With PBEsol on HSE06 geometries, we obtain for Ge on Al's site next to a vacancy of Al in α-Al2O3 (R-3c) (charge -1, spin 1/2, about C1 symmetry, nucleus: Al with 6 O at 1.83 to 1.96 Å, 1.87 Å from the atom with the most spin) (remark: the isotropic part lacks core polarization) a ²⁷Al isotropic hyperfine coupling constant of -18.8 MHz and an axial part b of the aluminum-27 hyperfine interaction (A∥ = A_iso + 2b) of 0.92 MHz.